Simulation summary

Pd$_{2}$Al$_{3}$ in P$\bar{3}$m1, trigonal, O at a vacancy of Pd near Pd on Al's site, replacing one 1a Al atom | DFT-r2SCAN (remark: probably only metastable against splitting into two defects) | defect relaxation volume (180-site supercell): -2.1 Å3 | shortest defect–Al distance: 1.80 Å | Bader charge of the O defect atom: -1.81 e
MoP in P-6m2, Os migration by the vacancy mechanism, on Mo's site, paired with a vacancy of Mo | optB86b-vdW on r²SCAN geometries (remark: the same calculation in r2SCAN missed its lab check; a structure wasn't relaxed in its final electronic state) | Q at fixed vacancy concentration: 3.75 eV